First-principles data

Crystal	Space group	System	Functional	Remark	Result
Bi2O2S	Pnnm	under an applied pressure of 6 GPa	PET-OMat-S (machine-learned potential)	-	volume 17.0 Å^3/atom
PbRuO3	P21/m	under an applied pressure of 2 GPa	mTASK	doubtful	hole effective mass (harmonic mean over directions) 0.722 mₑ
Ta2MoO8	Cmm2	+2.4% (100) biaxial strain	PBE0@PBE	-	theoretical smallest valence-to-conduction band gap at the same k-point 3.837 eV
Cu2HfTe3	C2/m	-1.2% uniaxial strain parallel to [100]	PBEsol	-	total energy per atom referenced to zero strain 0.926 meV per atom; uniaxial stress σ (positive in tension) -1.001 GPa
Ti15Al6Bi2As	Fmmm	using the Ti15In6Bi2As cell parameters	r²SCAN	-	mean density of states in a window of roughly ±0.4 eV centred on E_F 0.883 states/eV per atom
HgGe2SnSe4	Cmmm	-	PET-OMat-S (machine-learned potential)	-	formation energy from the elements -0.20 eV per atom
La2ScGaO6	C2/m	-	HSE06	-	theoretical bandgap energy 5.58 eV
NiAgAl3	Cm	-	LDA	-	mean density of states in a window of roughly ±0.2 eV centred on E_F 0.311 states/eV per atom
BaEuIrZn6	P3m1	-	HISS	-	magnetic moment per atom 0.82 μ_B/atom
MgAgInSe2S	P1	P1 order with 50% unlike pairs	r²SCAN	-	configurational energy (Cm ordering taken as zero) -12.40 meV per atom
MnIrO4	P2/m	-	MACE-MPA-0 (machine-learned potential)	doubtful: it includes the strain energy of another functional's geometry	E − E(P21) -1.11 meV per atom
Zr10MoW	P-1	-	HSE12s	-	theoretical bandgap energy 0.00 eV
PdPbS2Te	C2/m	-	rev-vdW-DF2	-	formation energy from the elements -0.31 eV per atom
TaNb2Ru8Co	Cm	-1.5% (001) biaxial strain, out-of-plane dimension fixed	PBEsol	-	mean density of states in a window of roughly ±0.4 eV centred on E_F 1.077 states/eV per atom; total energy per atom referenced to zero strain 15.29 meV per atom; average of the two in-plane principal stresses (tension taken as positive) -11.72 GPa
Hf3ScGe4Sb4	Pmm2	-	SOGGA	doubtful: it includes the strain energy of another functional's geometry	configurational energy (I4mm ordering taken as zero) 1.820 meV per atom
MnRuZnGa	F-43m	parallel magnetic moments	r²SCAN	-	mean density of states in a window of roughly ±0.4 eV centred on E_F 0.387 states/eV per atom; electron spin polarization in an energy window around E_F -28.75 %; max. atomic spin moment m_s 3.512 μ_B
cubic spinel Ge3N4	-	-1.6% (110) biaxial strain	HSE06	-	theoretical smallest valence-to-conduction band gap at the same k-point 3.471 eV; median optical excitation energy 10.06 eV; total energy per atom referenced to zero strain 10.20 meV per atom; average of the two in-plane principal stresses (tension taken as positive) -10.46 GPa
TiCo2Al5	P2/m	-	HSE06	-	formation energy from the elements -0.07 eV per atom
ZrTaNb6	Amm2	-	r²SCAN	-	mean density of states in a window of roughly ±0.2 eV centred on E_F 1.430 states/eV per atom
Ta2WSnS8	Cm	-	rev-vdW-DF2	doubtful: this method may have relaxed the cell to another structure than the given one	mean density of states in a window of roughly ±0.4 eV centred on E_F 0.363 states/eV per atom
PbFCl-type GdOCl	-	ε = +3% along [001], all other strain components zero	PBEsol	-	magnetic moment per atom 2.33 μ_B/atom
wurtzite-stannite Ag2HgSnSe4	-	+1% uniaxial strain parallel to [001]	PBEsol	-	theoretical bandgap energy 0.00 eV
GaB4As3PSb	P1	at 12 GPa	PET-OMat-S (machine-learned potential)	-	volume 14.5 Å^3/atom
CdAl2O4	Imma	+1.5% (001) biaxial strain	r²SCAN	-	hole effective mass (harmonic mean over directions) 1.111 mₑ; total energy per atom referenced to zero strain 3.947 meV per atom; average of the two in-plane principal stresses (tension taken as positive) 3.895 GPa